First-principles data

Formula; Space group; Case; Method; Result; experimental value
Pb₃SiO₅; #140; -; DFT-PBEsol; formation energy -1.62 eV per atom; -
chalcopyrite zinc germanium diarsenide; -; at 0.5 gigapascals; r²SCAN0; calculated band gap 1.82 eV; ZnGeAs2 (I-42d) at ambient pressure: band gap 1.15 eV